w-AlN:Gd with Gd at 33.3% of cation sites (stress-free, Al<sub>32</sub>Gd<sub>16</sub>N<sub>48</sub> SQS supercell, one configuration) was studied in DFT-PBEsol, where its clamped static relative permittivity perpendicular to the c axis equals 11.36 and its ε<sub>33</sub>^S (static) equals 14.49.
wurtzite ZnO ((0001) film at 0% biaxial strain) was studied in DFT (r2SCAN) (remark: not checked against measurements), where its clamped static relative permittivity perpendicular to the c axis equals 8.81 and its ε<sub>33</sub>^S (static) equals 9.65.